Calculated properties

With LAK on r²SCAN geometries, we obtain for an O atom (bonded to 2 In and 2 Ga; to 2 Ga and 1 Zn without the defect; 1.70 Å from the defect) at an O vacancy holding one H (charge -1; as H on metal; the missing O was bonded to 2 Ga and 1 Zn; nearest metals In at 2.0 Å, In at 2.1 Å, In at 2.4 Å, Ga at 2.8 Å and Ga at 3.5 Å) in InGaZnO<sub>4</sub> in the amorphous phase (remark: such values missed their lab check; a learned potential made the glass; it may ionize in a larger cell; metals trap two of the electrons, and in HSE06 such forms are almost never as stable as charge +1) a C_Q(¹⁷O) of 1.92 MHz.